Task: estimate the B2GP-PLYP-D3(BJ)//ωB97X-D3(BJ) result for the gas-phase dissociative electron attachment e⁻ + ZrCl2(OMe)2 → ZrCl(OMe)2 + Cl⁻ (remark: not checked against measurements).
Answer: thermochemical threshold Eth(0 K) 1.62 eV

Q: What does B2GP-PLYP-D3(BJ)//ωB97X-D3(BJ) give for the reaction InCl(NH2)2(g) + e⁻ → In(NH2)2(g) + Cl⁻(g) (remark: not checked against measurements)?
A: The thermochemical threshold Eth(0 K) is 0.49 eV.

Task: estimate the PBE0-D3(BJ)//ωB97X-D3(BJ) result for the gas-phase dissociative ionization e⁻ + n-C3F7OCF=CF2 → n-C3F7⁺ + CF2CFO + 2 e⁻ (parent molecule: perfluoro(propyl vinyl ether)).
Answer: thermochemical threshold Eth(0 K) 11.08 eV

Q: What does ωB97M-V//ωB97X-D3(BJ) give for the gas-phase dissociative electron attachment e⁻ + RuCpEt → RuCp + C2H5⁻ (remark: not checked against measurements)?
A: The thermochemical threshold Eth(0 K) is 3.29 eV.

Task: estimate the ωB97M-V//ωB97X-D3(BJ) result for the gas-phase dissociative ionization e⁻ + YMeCl2 → YCl2⁺ + CH3 + 2 e⁻ (remark: not checked against measurements).
Answer: thermochemical threshold Eth(0 K) 9.53 eV

Q: What does ωB97M-V//ωB97X-D3(BJ) give for the formation of the CrO⁺/O⁻ ion pair in electron collisions with free CrO2 molecules (remark: not checked against measurements; unsure, as CCSD(T) disagrees)?
A: The thermochemical threshold Eth(0 K) is 11.60 eV.

Task: estimate the r2SCAN-D4//ωB97X-D3(BJ) result for electron-attachment-induced OH loss from gas-phase CrO(OH) giving CrO⁻ (remark: not checked against measurements; a ground state's spin is unsure).
Answer: thermochemical threshold Eth(0 K) 3.31 eV

Task: estimate the PBE0-D3(BJ)//ωB97X-D3(BJ) result for the gas-phase dissociative electron attachment e⁻ + Ta(O)H(OiPr)2 → Ta(O)H(OiPr) + OiPr⁻ (remark: not checked against measurements).
Answer: thermochemical threshold Eth(0 K) 3.65 eV